First-principles data

formula  case  functional  d(P–Ga) at the TS (bond formed) [Å]  d(H–As) at the TS (bond formed) [Å]  transition-state interatomic distance of the P–H bond broken in the reaction [Å]  lower bound on the imaginary mode frequency at the first-order saddle point [cm⁻¹]
clean (001) surface of GaAs in the c(4×4)α reconstruction  reaction PH2C(CH3)3(g) → PHC(CH3)3* + H* (dissociative adsorption; PHC(CH3)3 goes to the Ga atom and H to the As atom) at the two atoms of one dimer (bare Ga and bare As), mid-block dimer, 1.28 nm² periodic cell  r²SCAN+rVV10  2.34  1.74  1.86  756